DFT results

Y12Cu5Sb (Immm)
functional: DFT (PBEsol)
density: 5.61 g/cm3
decomposition energy (negative if stable): 33 meV/atom
density of states at the Fermi level: 0.85 per eV per atom

NbNi6Te2 (I-4m2)
functional: r2SCAN meta-GGA
density: 8.25 g/cm3
decomposition energy (negative if stable): 131 meV/atom
E_coh per atom: 4.42 eV/atom
density of states at the Fermi level: 0.52 per eV per atom

Sr7Bi3O2 (I4/mmm)
functional: r2SCAN+rVV10
density: 5.94 g/cm3
decomposition energy (negative if stable): 54 meV/atom
E_coh per atom: 3.97 eV/atom
density of states at the Fermi level: 0.32 per eV per atom

LiSnP (R-3m)
functional: r2SCAN+rVV10
density: 4.25 g/cm3
decomposition energy (negative if stable): 8 meV/atom
E_coh per atom: 3.28 eV/atom
density of states at the Fermi level: 0.06 per eV per atom